Calculated properties

a-HfO2 (6.7 OH/nm²), MoCl5 adsorbed on a full inhibitor layer of bis(dimethylamino)dimethylsilane (bound by SiMe2(NMe2)2 + H* → SiC4H12N* + C2H7N; 1.7 per nm²), 1.19 nm² cell
functional: transition-state theory on rev-vdW-DF2//r2SCAN+rVV10
remark: not checked against measurements; one patch of a glass that a learned potential made; with estimated vibrations
log10 of the rate constant of molecular desorption in s⁻¹ (250 °C): 12.3

pristine Ru(0001), isopropoxodimethylaluminium adsorbed on a full inhibitor layer of butanethiol (bound by BuSH → C4H9S* + ½ H2; 5.7 per nm²), less one molecule per cell,, 1.57 nm² cell
functional: transition-state theory on r2SCAN+rVV10
remark: not checked against measurements; with estimated vibrations
log10 of the rate constant of molecular desorption in s⁻¹ (150 °C): 12.2

O-WF5*-bearing amorphous SiO2 surface with 4.1 OH per nm², made by O-H* + WF6 → O-WF5* + HF, H2 adsorbed, 1.45 nm² cell
functional: transition-state theory on HSE06-D3(BJ)//r2SCAN+rVV10
remark: not checked against measurements; one patch of a glass that a learned potential made; the reference surface relaxed to a lower form; the slab has a lower form
log10 of the rate constant of molecular desorption in s⁻¹ (150 °C): 12.8
log10 of the rate constant of molecular desorption in s⁻¹ (250 °C): 12.8
log10 of the rate constant of molecular desorption in s⁻¹ (350 °C): 12.7
log10 of the rate constant of molecular desorption in s⁻¹ (450 °C): 12.7

bare Cu(111), tetrakis(dimethylamido)hafnium adsorbed on a full inhibitor layer of benzenethiol (bound by PhSH → C6H5S* + ½ H2; 5.4 per nm²), less one molecule per cell,, 1.48 nm² cell
functional: transition-state theory on r2SCAN+rVV10
remark: not checked against measurements; with estimated vibrations
log10 of the rate constant of molecular desorption in s⁻¹ (150 °C): 12.5

a-Al2O3 (7.2 OH/nm²), bis(tert-butylimido)bis(dimethylamido)molybdenum adsorbed on a full inhibitor layer of aniline (bound by aniline + OH* → C6H6N* + H2O; 4.5 per nm²), less one molecule per cell,, 1.11 nm² cell
functional: transition-state theory on rev-vdW-DF2//r2SCAN+rVV10
remark: not checked against measurements; crowded by its periodic images; one patch of a glass that a learned potential made; the slab has a lower form; with estimated vibrations
log10 of the rate constant of molecular desorption in s⁻¹ (150 °C): 12.2

Si(100)-(2×1), with one H on each dimer atom, carrying the product of Si-H* + MoCl5 → Si-MoCl4* + HCl, H2 adsorbed, 1.18 nm² cell
functional: transition-state theory on HSE06-D3(BJ)//r2SCAN+rVV10
remark: not checked against measurements
log10 of the rate constant of molecular desorption in s⁻¹ (150 °C): 12.3
log10 of the rate constant of molecular desorption in s⁻¹ (250 °C): 12.2
log10 of the rate constant of molecular desorption in s⁻¹ (350 °C): 12.1
log10 of the rate constant of molecular desorption in s⁻¹ (450 °C): 12.0

pristine W(110), methoxo(methyl)bis(methylcyclopentadienyl)hafnium adsorbed on a full inhibitor layer of (dimethylamino)trimethylsilane (bound by SiMe3(NMe2) → SiC5H14N* + ½ H2; 2.0 per nm²), 1.48 nm² cell
functional: transition-state theory on optB88-vdW//r2SCAN+rVV10
remark: not checked against measurements; with estimated vibrations
log10 of the rate constant of molecular desorption in s⁻¹ (150 °C): 10.7
log10 of the rate constant of molecular desorption in s⁻¹ (250 °C): 12.3

clean TiN(100), tetrakis(dimethylamido)zirconium adsorbed on a full inhibitor layer of aniline (bound by aniline → C6H6N* + ½ H2; 4.5 per nm²), less one molecule per cell,, 1.78 nm² cell
functional: transition-state theory on rev-vdW-DF2//r2SCAN+rVV10
remark: not checked against measurements; with estimated vibrations
log10 of the rate constant of molecular desorption in s⁻¹ (150 °C): 12.5

amorphous Si3N4 surface with 4.3 NH2 nm⁻² and 4.3 NH nm⁻², tricarbonyl(trimethylenemethane)ruthenium adsorbed on a full inhibitor layer of butyltrihydroxysilane (bound by Si(nBu)(OH)3 + NH2* → SiC4H11O3* + NH3; 3.4 per nm²), 1.16 nm² cell
functional: transition-state theory on optB88-vdW//r2SCAN+rVV10
remark: not checked against measurements; one patch of a glass that a learned potential made; the slab has a lower form; with estimated vibrations
log10 of the rate constant of molecular desorption in s⁻¹ (150 °C): 10.2
log10 of the rate constant of molecular desorption in s⁻¹ (250 °C): 11.7
log10 of the rate constant of molecular desorption in s⁻¹ (350 °C): 12.6

pristine Mo(110), Mo(CO)6 adsorbed on a full inhibitor layer of aniline (bound by aniline → C6H6N* + ½ H2; 2.6 per nm²), 1.54 nm² cell
functional: transition-state theory on rev-vdW-DF2//r2SCAN+rVV10
remark: not checked against measurements; with estimated vibrations
log10 of the rate constant of molecular desorption in s⁻¹ (150 °C): 12.7